| Crystal | Case | Functional | Remark | Breaking C-O bond distance at the TS [angstrom] | TS imaginary mode frequency with a frozen slab (absolute value) [cm⁻¹] | q_Bader(ads) at the TS [e] | ZPVE correction to the forward barrier height [eV] |
|---|---|---|---|---|---|---|---|
| the reaction CO* → C* + O* on Co(0001) | - | rev-vdW-DF2 | - | 1.80 | 549 | -1.17 | -0.04 |
| surface reaction CH3OH_ads → CH3_ads + OH_ads over Ir(111) | - | rev-vdW-DF2 | - | 2.05 | 569 | -0.11 | -0.14 |
| reaction dmap* → CH3CHCH2N(CH3)CH3* + O* on Al-terminated θ-CuAl2(001) | dmap: 1-dimethylamino-2-propoxide | rev-vdW-DF2 | a structure isn't fully relaxed | 2.05 | 325 | -1.57 | -0.13 |
| elementary step HCO* + * → CH* + O* on Mo(110) | - | rev-vdW-DF2 | - | 1.76 | 451 | -1.40 | -0.05 |